When Ca₄AsSbO (I4mm, No. 107) (biaxial ε_∥ = +0.8%, (100) plane) is calculated with HSE12s, the calculated band gap is 1.80 eV. We ran evGW@r2SCAN on YCuSnSe₂S (Cc, No. 9) and found that its calculated band gap is 2.01 eV. When Cs₂LiSb (F4̄3m, No. 216) is calculated with DD-RSH-CAM, the calculated band gap is 1.46 eV. When LaCu₄In (Cmmm, No. 65) is calculated with PBEsol+D3(BJ), the calculated band gap is 0.00 eV.